DFT results

[r²SCAN with HSE06 band edges] luzonite Ga3AlAs4 [P-43m, #215], Ta interstitial, ordered alloy (remark: a lower state may be missing; spin-orbit coupling matters here, and is left out; less sure for a partly filled d or f shell): (+/2+) CTL above the VBM = 0.84 eV, (+/2+) CTL below the CBM = 0.83 eV, (0/+) CTL above the VBM = 1.23 eV, (0/+) CTL below the CBM = 0.44 eV
[HSE06 ΔSCF on r²SCAN+rVV10 geometries] clean (-111)-oriented monoclinic ZrO2 surface, C atom (bonded to 3 H and N; C-N 1.43 Å) of intact adsorbed Ta(NMe2)5, adsorption density 0.75 nm⁻² (remark: not checked against measurements; partly dissociated, with a bond stretched by over 18%): C 1s binding energy shift with respect to C bonded to 3 H and N in gaseous pentakis(dimethylamido)tantalum = 0.12 eV
[PBEsol on r²SCAN geometries] interstitial Mo in amorphous Ge2As3Se5, charge state +4, E_F at midgap, averaged over the lowest-energy site of each cell (remark: not checked against measurements; a learned potential made the glass; charge or spin leaves the guest in some cells; the guest binds to a flaw of the glass in some cells): solution energy referenced to bulk Mo = 3.25 eV, solution energy (atomic Mo reference) = -3.87 eV
[LAK on r²SCAN geometries] cubic SrTiO3 (Pm-3m) with Mo on 6.25% of the Ti sites (1.0×10²¹ cm⁻³), periodic array of neutral dopants, at the undoped r2SCAN lattice, site symmetry m-3m, no spin-orbit coupling (remark: not checked against measurements; another form is close in energy, and other methods may prefer it; its carriers are neither clearly free nor bound): theoretical centroid of the majority-spin Mo d-derived in-gap level, measured from the valence band maximum = 2.19 eV, theoretical minimum energy of the spin-majority Mo d level in the band gap, measured from the valence band maximum = 1.96 eV, theoretical upper band edge of the in-gap Mo d level (majority spin) above the VB edge = 2.38 eV, occupancy of the majority-spin in-gap Mo d level = 64 %, Mo weight of the majority-spin Mo d level in the band gap = 57 %
[ωB97M-V/SMD//B3LYP-D4] hydrolytic Si–N scission mediated by aqueous NH3 in a Si(NHSiH3)2(NH2)-NH2 cluster representing silicon nitride, extra explicit waters: 3, etchant: 1 M, mechanism: associative (remark: this method missed its lab check; ωB97M-V's Si-N barriers are far below those from measured etch rates): activation free energy at 25 °C (largest rise from the reactants or any earlier minimum) = 72.3 kJ mol⁻¹, log10(k_Eyring/s⁻¹) per bond at 25 °C with 1 mol/L etchant = 0.1, log10 of the dilute-limit bimolecular TST rate constant per bond in M⁻¹ s⁻¹ at 25 °C = 0.1
[HSE06 on r²SCAN geometries] a-InGaO (In:Ga = 2:1), In atom (bonded to 6 O; 3.26 Å from the defect) at interstitial H (charge +1; as a hydroxyl; nearest metals In at 2.5 Å, In at 2.7 Å, In at 2.7 Å, In at 2.8 Å and In at 2.9 Å) (remark: such values missed their lab check, which had only other elements; a learned potential made the glass): C_Q(¹¹⁵In) = 220 MHz
[r²SCAN+rVV10 on rescaled rev-vdW-DF2 geometries] single Rh-for-Si substitution 2.5 Å under the mixed Ni–Si termination of NiSi(111), crystal axes b, a, c in order of increasing length (remark: the same calculation in rev-vdW-DF2 missed its lab check on pure metals): Rh_Si defect formation energy with chemical potentials from solid Rh and solid Si = 1.40 eV, segregation energy relative to the equivalent site 4.9 Å below the surface (negative if this site is favored) = -0.37 eV
[LAK on r²SCAN geometries] amorphous InGaZnO_x (In/Ga/Zn molar ratio 2/3/1), O atom (bonded to 1 In and 2 Ga at 1.84 to 2.13 Å), non-defective cell, melt-quench realization 6 (remark: such values missed their lab check; a learned potential made the glass): NQCC C_Q for ¹⁷O = 5.94 MHz
[harmonic transition-state theory on optB88-vdW//rev-vdW-DF2] CF4* dissociation to CF3* + F* at the (100) surface of rhodium (remark: the same calculation in rev-vdW-DF2 missed its lab check on barriers; the program warned about an electronic state): log10(k_1/s⁻¹), forward step, T = 200 °C = -4.0, log10(k_1/s⁻¹), forward step, T = 300 °C = -0.9, log10(k_1/s⁻¹), forward step, T = 400 °C = 1.2, log10 of the reverse rate coefficient in s⁻¹ per surface site at 300 °C, for unit coverages of the reacting species = -5.6, log10 of the reaction probability per gas-surface collision at 300 °C = -13.8
[DFT-HSE06] aluminium nitride, P on the Al site, spin state with total moment 1 μB for defect charge +1 and 0 μB for defect charge 0, metastable form of the defect at charge 0 (remark: one charge is never the lowest (negative U); such values missed their lab check): E_rel (q = +1, from the q = 0 geometry) = 2.09 eV, E_rel (q = 0, from the q = +1 geometry) = 2.19 eV
[r²SCAN+rVV10//rev-vdW-DF2] WSi2(112) surface reaction W(CH3)6* → W(CH2)(CH3)5* + H* (tetragonal structure, Si-terminated slab, 7.2 at./nm² of preadsorbed H), slab cell with a surface area of 1.24 nm² (remark: the same calculation in rev-vdW-DF2 missed its lab check on clean surfaces' barriers; only an estimate, as no saddle converged; the clean surface's value is doubtful): ΔE_a,app (covered − clean), with gas-phase reference states = 0.03 eV
[r²SCAN+rVV10] GaN(10-10) carrying 1.0 × 10¹⁴ HF cm⁻² on a termination of one NH2 per top Ga and one H per top N, 0.99 nm² slab cell (remark: from a provisional projection): ⟨ICOHP⟩ of intact Ga–N back bonds, before modification, surface Ga sites taking up 1 added F = -5.46 eV, bond-averaged ICOHP for intact back bonds from surface Ga with 1 added F to neighboring N, after modification = -5.81 eV